At the DFT (PBEsol) level, a (11-20)-oriented trigonal V2ZrCN2 surface (space group P3m1, No. 156) (6.1 Å thin film) shows a workfunction of 3.6 eV.
According to SevenNet-0 (machine-learned potential), HfZrTiN3 (space group Imm2) has a bulk modulus of 285 GPa.
At the DFT-LDA level, a nanosheet of tetragonal Bi2OS2 (space group P4/nmm, No. 129) (N = 2 layers) shows a cleavage energy Ecl of 0.6 J/m^2.
According to PET-OMAD-S (machine-learned potential), a Zn substitutional (Zn_{Sc}) in cubic scandium (space group Fm-3m, No. 225) (substitution level 1/27) has a substitution energy of -0.2 eV.
At the r2SCAN meta-GGA level, cubic AuNa3 (space group Fm-3m, No. 225) (remark: doubtful: the cell and its end members may not have kept one structure) shows a mixing energy relative to Au and Na in the Im-3m structure of -188.4 meV atom⁻¹.
At the DFT (PBE) level, a (10-10)-oriented hexagonal ZrTa2N3 surface (space group P-62m, No. 189) (4.6 Å thin film) shows a calculated band-gap energy of 0.0 eV.
According to DFT (PBEsol), NaLi3H8N4 (space group C2) has a direction-averaged optical dielectric constant of 2.690 and a polarization-averaged long-wavelength refractive index of 1.640.
At the DFT (PBE) level, a (001)-oriented orthorhombic Mo2W surface (space group Fmmm, No. 69) (20.0 Å thin film) shows a workfunction of 4.5 eV.
At the PBE+D3(BJ) level, a nanosheet of trigonal Pt2SSeTe2 (space group P3m1, No. 156) (N = 2 layers) shows an average distance from each atom to its closest neighbor of 2.575 Å, a z_max − z_min of the atomic positions of 17.60 Å and an average layer-to-layer distance of 9.817 Å.
At the r²SCAN+D3(BJ) level, triclinic Sb2SeTe2 (space group P1, No. 1) shows a unit-cell parameter a of 4.196 Å, a unit cell dimension b of 7.260 Å and a c lattice constant of 10.41 Å.
At the PBE+D3(BJ) level, a neutral vacant Sc site (Va_{Sc}) in rhombohedral scandium trichloride (space group R-3, No. 148) (32-atom supercell at +1.5% (0001) epitaxial strain) shows a total magnetic moment per cell of 3 μB and a largest local spin magnetic moment μ_spin of 0.388 μB.
At the DFT-LDA level, orthorhombic zirconium nitride bromide (space group Pmmn, No. 59) shows an enthalpy of formation of -2.2 eV atom⁻¹.